Formula & Symmetry & Functional & Remark & Result \\
\hline
Dy$_2$O$_2$Te & I4/mmm, No. 139 & HSE06 & - & S (undoped, τ ∝ 1/DOS, 900 K) 401 μV K⁻¹ \\
CdZnO$_2$ & P$\bar{4}$m2, No. 115 & HSE06 with spin–orbit coupling & - & S (undoped, τ ∝ 1/DOS, 900 K) -786 μV K⁻¹ \\
In$_2$Te$_5$ & C2/m, No. 12 & r2SCAN with spin–orbit coupling & The undoped crystal's own electrons and holes change the coefficient by 10 μV/K or more up to 10¹⁹ per cm³ at 900 K, and the second set's often at heavier doping and lower temperature too. Those values hang on the gap, and on giving electrons and holes the same relaxation time. r2SCAN usually makes a gap too narrow. HSE06 gives these bands a gap of 1.07 eV & S (undoped, τ ∝ 1/DOS, 600 K) -589 μV K⁻¹; S (undoped, τ ∝ 1/DOS, 900 K) -413 μV K⁻¹ \\
Sr$_4$Bi$_2$O & I4/mmm, No. 139 & HSE06 with spin–orbit coupling & - & S (undoped, τ ∝ 1/DOS, 600 K) -292 μV K⁻¹; S (undoped, τ ∝ 1/DOS, 900 K) -206 μV K⁻¹ \\
Zr₂Ni₂AlBi & No. 122 & r2SCAN with spin–orbit coupling & The undoped crystal's own electrons and holes change the coefficient by 10 μV/K or more up to 10¹⁹ per cm³ at 600 K and up to 10²⁰ at 900 K, and the second set's often at heavier doping and lower temperature too. Those values, of which some even have their sign reversed, hang on the gap, and on giving electrons and holes the same relaxation time. HSE06 gives these bands a gap of 0.68 eV & S (undoped, τ ∝ 1/DOS, 600 K) -579 μV K⁻¹; S (undoped, τ ∝ 1/DOS, 900 K) -411 μV K⁻¹ \\
Sb$_2$Se$_3$ & C2/m, No. 12 & HSE06 with spin–orbit coupling & - & S (undoped, τ ∝ 1/DOS, 600 K) -513 μV K⁻¹; S (undoped, τ ∝ 1/DOS, 900 K) -370 μV K⁻¹ \\
cubic antiperovskite Rb$_3$OBr & - & HSE06 with spin–orbit coupling & - & S (undoped, τ ∝ 1/DOS, 900 K) -872 μV K⁻¹ \\
Sr$_2$CaP$_4$ & Fdd2, No. 43 & HSE06 with spin–orbit coupling & - & S (undoped, τ ∝ 1/DOS, 900 K) -729 μV K⁻¹ \\